DFT results

We ran PET-OMat-S (machine-learned potential) on Ba2MnZn2As2O2 in I4/mmm, no. 139 ((001) in-plane biaxial strain of -1%) and found that its mean atomic volume is 20.0 Å^3/atom.